DFT (r2SCAN) run on Hf4PdCu (Cmmm) finished: atomic volume = 18.9 Å3/atom